{"compound": "Ru(Me-amd)2(CO)2 adsorbed on Ru(0001) precovered with 13.2 Al per nm²", "system": "1.59 nm² cell, Me-amd: N,N'-dimethylacetamidinate", "method": "rev-vdW-DF2", "remark": "the search may have missed a lower arrangement of the layer", "r_max(Ru–C), adsorbate-internal bonds [Å]": 2.19, "r_max(C–O), adsorbate-internal bonds [Å]": 1.30}